Simulation summary

- orthorhombic intermetallic Na2AuBi in Cmcm: r2SCAN meta-GGA ρ 7.02 g/cm3, decomposition energy ΔEd (compound minus competing phases) -34 meV atom⁻¹, cohesive energy Ec 2.42 eV/atom
- rhombohedral zirconium titanium nitride (ZrTi2N2) in R-3m: r2SCAN meta-GGA ρ 5.79 g/cm3, decomposition energy ΔEd (compound minus competing phases) 62 meV atom⁻¹, cohesive energy Ec 6.53 eV/atom, N(EF) 0.37 per eV per atom
- triclinic In28Ga3O48B in P1, without spin polarization: r2SCAN meta-GGA ρ 6.85 g/cm3, cohesive energy Ec 4.57 eV/atom
- monoclinic indium iridium sulfide (In32IrS31) in Cm: r2SCAN meta-GGA ρ 5.23 g/cm3, decomposition energy ΔEd (compound minus competing phases) 46 meV atom⁻¹, cohesive energy Ec 3.39 eV/atom, N(EF) 0.00 per eV per atom
- hexagonal strontium tantalum oxide (SrTa4O11) in P6_322: r2SCAN+rVV10 ρ 7.87 g/cm3, decomposition energy ΔEd (compound minus competing phases) -11 meV atom⁻¹, cohesive energy Ec 7.43 eV/atom
- cubic chromium germanide (Cr3Ge) in Pm-3n: DFT (PBEsol) ρ 8.18 g/cm3, decomposition energy ΔEd (compound minus competing phases) -144 meV atom⁻¹, N(EF) 0.75 per eV per atom [measured: density 7.28 g/cm³ (cubic)]
- ScInTe3 in R3m: r2SCAN meta-GGA ρ 5.29 g/cm3, decomposition energy ΔEd (compound minus competing phases) 11 meV atom⁻¹, cohesive energy Ec 3.59 eV/atom
- chalcostibite CuSbS2: r2SCAN+rVV10 ρ 5.04 g/cm3, decomposition energy ΔEd (compound minus competing phases) 2 meV atom⁻¹, cohesive energy Ec 3.58 eV/atom [measured: density 4.98 g/cm³ (orthorhombic)]
- trigonal calcium silver bismuth selenide (Ca7Ag16BiSe16) in P-3m1: r2SCANh ρ 6.18 g/cm3, decomposition energy ΔEd (compound minus competing phases) 35 meV atom⁻¹
- hexagonal lanthanum vanadium germanide (LaVGe3) in P6_3/mmc: DFT (PBEsol) ρ 7.23 g/cm3, decomposition energy ΔEd (compound minus competing phases) -41 meV atom⁻¹, N(EF) 0.43 per eV per atom
- tetragonal tantalum niobium nitride (TaNbN) in P4/nmm: r2SCAN meta-GGA ρ 12.17 g/cm3, decomposition energy ΔEd (compound minus competing phases) 225 meV atom⁻¹, cohesive energy Ec 7.21 eV/atom, N(EF) 0.51 per eV per atom
- SrMg14FeSi8O32 in P-1: r2SCAN+U ρ 3.39 g/cm3, decomposition energy ΔEd (compound minus competing phases) 39 meV atom⁻¹
- orthorhombic rubidium copper tantalum telluride (RbCu2TaTe4) in Ama2: r2SCAN meta-GGA ρ 5.84 g/cm3, decomposition energy ΔEd (compound minus competing phases) -8 meV atom⁻¹, cohesive energy Ec 3.76 eV/atom
- tetragonal intermetallic Ni4PdPt3 in P4mm: r2SCAN meta-GGA ρ 14.75 g/cm3, decomposition energy ΔEd (compound minus competing phases) 24 meV atom⁻¹, cohesive energy Ec 5.05 eV/atom, N(EF) 0.92 per eV per atom
- ScRh3P in I4mm: r2SCAN meta-GGA ρ 8.24 g/cm3, decomposition energy ΔEd (compound minus competing phases) 93 meV atom⁻¹, cohesive energy Ec 5.62 eV/atom, N(EF) 0.38 per eV per atom
- Ag8Cd4CoSn3Se12S4 in Cm: r2SCAN+rVV10 ρ 5.63 g/cm3